Calculated properties

Formula & Symmetry & System & Theory & Separation of the gallium–nitrogen neighbours most extended by the load when sheared to 17.5% strain [Å] & Separation of the gallium–nitrogen neighbours most extended by the load when sheared to 21% strain [Å] & Separation of the gallium–nitrogen neighbours most extended by the load when sheared to 24.5% strain [Å] & Separation of the gallium–nitrogen neighbours most extended by the load when sheared to 28% strain [Å] & Separation of the gallium–nitrogen neighbours most extended by the load when sheared to 31.5% strain [Å] \\
\hline
GaN & P63mc & wurtzite structure, in shear on (10-10) along [0001], other stresses relaxed & r2SCAN & 2.014 & 2.035 & 2.062 & 2.093 & 2.127 \\